DFT results

Ga2PAs (P-4m2), (100) surface, 9.8 Å film / HSE06@PBE / ionization potential: 5.4 eV